Simulation summary

* Si vacancy with added 2 H near the interface of pseudomorphic Si0.75Ge0.25 on Si(001), 3.4 Å from interface 1 on the Si side: DFT (r2SCAN) (remark: one site in one model; one charge is only metastable; the same calculation in HSE06 missed its lab check) transition level above valence band of Si0.75Ge0.25 (+1/0) -0.33 eV, transition level above valence band of Si0.75Ge0.25 (-1/-2) 0.76 eV
* interstitial H near the interface of SiO2 on Si0.75Ge0.25(110) strained to Si, 9.5 Å into the Si0.75Ge0.25 from interface 2, bonded to 2 Si at charge +1, bonded to 1 Si at charge -1: DFT (r2SCAN) (remark: one site in one model; the same calculation in HSE06 missed its lab check) transition level above valence band of Si0.75Ge0.25 (+1/-1) 0.28 eV
* V_Si near the interface of HfO2 over SiO2 on Si0.75Ge0.25(001) biaxially strained to Si, d = 1.6 Å from interface 4 into Si0.75Ge0.25, bottom (001) face of Si0.75Ge0.25 facing SiO2, 4-fold Si coordination: hybrid DFT (HSE06) (remark: one site in one model; one charge is only metastable; the defect moves or rebonds away from this site; includes a wider rearrangement of the stack; not converged with the cell's size; this method missed its lab check) transition level above valence band of Si0.75Ge0.25 (+2/0) -0.30 eV, transition level below conduction band of Si0.75Ge0.25 (+2/0) 1.22 eV, transition level above valence band of amorphous HfO2 (+2/0) 3.20 eV, transition level below conduction band of amorphous HfO2 (+2/0) 2.36 eV, transition level above valence band of amorphous SiO2 (+2/0) 3.76 eV, transition level below conduction band of amorphous SiO2 (+2/0) 3.71 eV